Calculated properties

At the HSE06 on r2SCAN geometries level, a Ga atom (bonded to 5 O at 1.89 to 1.98 Å) in amorphous In-Ga-Zn-O (In:Ga:Zn = 1:3:2) (defect-free, quenched sample 6) (remark: such values missed their lab check; a learned potential made the glass) shows a ⁷¹Ga QCC (C_Q) of 15.1 MHz.

At the harmonic transition-state theory on r2SCAN+rVV10//rev-vdW-DF2 level, hydrogen transfer to the surface (SiHCl3* → SiCl3* + H*) on Si-terminated C54-TiSi2(111) with an initial I adatom density of 5.9 nm⁻² (1.36 nm² cell) (remark: the same calculation in rev-vdW-DF2 missed its lab check on clean surfaces' barriers; the layer has a lower arrangement that the search missed; the barrier may be too high, as the path starts above the reactants' lowest state; the surface itself rearranges; the layer rearranges into a higher form than its reference, and a lower one may exist; may be too fast, as any rise to the separated fragments isn't counted) shows a log10 k_f(200 °C) in s⁻¹ of -4.6, a log10 k_f(300 °C) in s⁻¹ of -1.9, a log10 k_f(400 °C) in s⁻¹ of 0.0 and a log10 of the reactive uptake coefficient at 300 °C, excluding site blocking by the layer of -15.2.

At the HSE06 (relaxed in HSE06) level, H at an interstitial site in amorphous In-W-Zn oxide (In:W:Zn = 3:1:2 at. ratio) (155-atom sample no. 3, Fermi level at the conduction band minimum, against ½H2) (remark: a learned potential made the glass; not checked against measurements; includes a lasting rearrangement of the glass) shows an E_form at the most stable site (OH beside 2 trapped e⁻, q = -1) of -0.59 eV.

According to DD-RSH-CAM, hydrogen at an interstitial site (H_{i}) in luzonite-type AlGa3As4 (an ordered alloy) (remark: a lower state may be missing; this method missed its lab check) has a highest stable defect charge state of 1 e and a lowest charge state that is stable of -1 e.

According to r2SCAN on HSE06 geometries, vanadium (V, which isn't a vacancy) on Zr's site in monoclinic ZrO2 (P21/c) (charge +2, spin 1/2, about C1 symmetry, nucleus: O with 4 Zr at 2.15 to 2.30 Å, 2.54 Å from the atom with the most spin) (remark: a lower, rearranged state exists) has a C_Q(¹⁷O) of -0.76 MHz and an atomic spin population (Voronoi partitioning) of 0.023 electrons.

According to CCSD(T)//ωB97X-D3(BJ), the gas-phase ion-pair formation e⁻ + MgH(NEt2) → Mg(NEt2)⁺ (rearranged) + H⁻ + e⁻ (remark: not checked against measurements) has a 0 K thermochemical threshold energy of 8.85 eV.

At the r2SCAN on r2SCAN+rVV10 geometries level, a C atom (bonded to 4 C; C-C 1.52 to 1.55 Å) of intact adsorbed 2,2,6,6-tetramethyl-3,5-heptanedione (enol) on clean Ru(0001) surface (coverage 0.63 per nm²) shows a ground-state q_Bader(C) of 0.09 e, a final-state partial charge on C from Bader analysis, including the charge of the core hole of -0.96 e and a ΔN_Bader of the adsorbate (core-hole state minus ground state, overestimates charge transfer) of 0.61.

According to rev-vdW-DF2, Ir(cyclo[CH2CH2CHCHCH2CHCHCH])(MeCp) adsorbed on Ir(100) (remark: an adsorbate's ring lies on the surface, and has nearly left its metal; close to its periodic image, so may depend on the cell's size) has a minimum Ir(ads)-Ir(surf) bond distance of 2.51 Å, a minimum adsorbate–surface C–Ir distance of 2.12 Å, a length of the longest C-C bond within the adsorbed species of 1.53 Å and a maximum Ir-C bond length within the adsorbate of 2.10 Å.

At the HSE06 on r2SCAN geometries level, an O atom (bonded to 1 In and 3 Zn; 3.32 Å from the defect) at interstitial H (charge -1; as a hydroxyl; nearest metals Zn at 2.2 Å, Zn at 2.5 Å, Zn at 2.6 Å, In at 2.8 Å and In at 2.9 Å) in a-InZnO (In:Zn = 1:2) (remark: such values missed their lab check; a learned potential made the glass; it may ionize in a larger cell; metals trap two of the electrons, and in HSE06 such forms are almost never as stable as charge +1; the sign means little, as η is near 1) shows a C_Q(¹⁷O) of -2.03 MHz.

According to harmonic transition-state theory on rev-vdW-DF2, the reaction NbCl5* → NbCl4* + Cl* on Si-terminated NbSi2(10-12) precovered with 16.9 Nb per nm² (1.53 nm² cell) (remark: this method missed its lab check on clean surfaces' barriers; the surface itself rearranges; counts from the reactant's rearranged layer; the top may be too high, as its layer is in a higher form than the reactant's; the layer is metastable; only an estimate, as no saddle converged; may be too fast, as any rise to the separated fragments isn't counted) has a log10 of the probability of reaction per surface impingement from the gas at 300 °C of 0.0.

According to r2SCAN with a full core hole, an O atom (of a hydroxyl; neighbours Ga at 1.88 Å (which has 4 O), Ga at 1.96 Å (4 O); H at 0.991 Å; 0.99 Å from the defect) at interstitial H (charge +1; as a hydroxyl; nearest metals Ga at 2.4 Å, Ga at 2.4 Å, In at 2.9 Å, In at 3.1 Å and Ga at 3.1 Å) in amorphous In-Ga-Zn-O (In:Ga:Zn = 2:2:1) (1 eV broadening, energy scale calibrated to ZnO's measured peak) (remark: not checked against measurements; a learned potential made the glass) has a peak absorption cross section at the oxygen K edge (1st peak out of 2) of 1.36 Mb and a X-ray absorption cross-section σ at the 2nd of 2 O K-edge peaks of 1.28 Mb.

According to r2SCAN+rVV10//rev-vdW-DF2, the reaction SiH3CH3* → CH3* + SiH3* on Si-terminated IrSi(011) (axes b < a < c) precovered with 5.1 F per nm² (1.57 nm² cell) (remark: the same calculation in rev-vdW-DF2 missed its lab check on clean surfaces' barriers; it may split as it lands; the barrier may be too high, as the path starts above the reactants' lowest state; the surface itself rearranges; the layer rearranges into a higher form than its reference, and a lower one may exist) has a barrier height from the adsorbed reactant to the transition state of 3.25 eV.

According to HSE06 on r2SCAN geometries, a Ga atom (bonded to 5 O; to 4 O without the defect; 3.23 Å from the defect) at interstitial H (charge -1; as a hydroxyl; nearest metals Ga at 2.4 Å, Ga at 2.6 Å, Ga at 2.7 Å, Zn at 3.0 Å and Ga at 3.2 Å) in a-GaZnO (Ga:Zn = 5:1) (remark: such values missed their lab check; a learned potential made the glass; metals trap two of the electrons) has a ⁷¹Ga QCC (C_Q) of -18.1 MHz.

At the LDA + Kubo-Greenwood on PBEsol geometries level, random substitution of copper by argon in copper (Fm-3m, #225) (2.9 per 100 lattice sites, atoms at rest, averaged over directions) (remark: the lattice partly rebuilt itself on relaxing; a cell changed shape, which a film might not allow) shows an electrical resistivity in the T → 0 limit of 14.4 μΩ cm and a ρ_res/c (c = defect concentration) of 5.0 μΩ cm per % of sites.

According to RPBE-D3//r2SCAN+rVV10, Hf[N(CH3)2]4 adsorbed on a bare NiO(100) slab (coverage 0.73 per nm², intact) (remark: not checked against measurements; no Hubbard U) has an E_ad (negative values indicate attraction to the surface) of -3.11 eV.

At the r2SCAN meta-GGA level, a Ga atom (neighbours O at 1.82, 1.83, 1.85 and 1.92 Å; nearest metal Ga at 2.84 Å) in amorphous In-Ga-Zn-O (In:Ga:Zn = 3:2:1) (defect-free, quenched sample 7) (remark: not checked against measurements; a learned potential made the glass) shows an initial-state chemical shift of the Ga 1s binding energy from its mean in the defect-free film of 0.17 eV.